Computed values

The (0 1 1) surface plane of Tc2MoB (Cmcm) was studied in DFT-r2SCAN, where its work function equals 4.74 eV.
Within r2SCAN+rVV10, the (1 1 -1) surface plane of Ac5Te7 (C2/m) is found to have a work function of 3.25 eV.
The (2 0 1) surface plane of AuFe (P4/mmm) was studied in DFT-r2SCAN, where its work function equals 4.64 eV.
Within DFT-r2SCAN, the (130) surface of La2Pd4Ga3 (Cmce) is found to have a work function of 3.40 eV.
Within DFT-r2SCAN, the (001) surface of LaTiN2 (Pmmn) is found to have a work function of 2.17 eV.
The (0 0 1) surface plane of FeCdO3 (Pnma) was studied in DFT-r2SCAN, where its work function equals 5.96 eV.
Within DFT-r2SCAN, the (1 3 0) surface plane of LaGeBi (Cmcm) is found to have a work function of 3.56 eV.
Within DFT-r2SCAN, the (1 1 1) surface plane of Pt2Ni3Fe3 (Pmmm) is found to have a work function of 4.60 eV.